DFT results

Calculations on As3 Ga4 P1 in P-43m with PBE yield an E_form of -0.36 eV atom⁻¹. Calculations on Al1 O6 Pb2 Ta1 in Fm-3m (on the lattice of ScPb2TaO6) with rSCAN yield a me* of 0.30 m_0. Calculations on Cs1 In1 O2 in P63/mmc (at 4 GPa) with LDA yield an average volume per atom of 15.5 Å3/atom. With MACE-MPA-0 (machine-learned potential), we obtain for B1 In1 P1 Sb1 in R3m (at 1.5 GPa) an average volume per atom of 21.8 Å3/atom.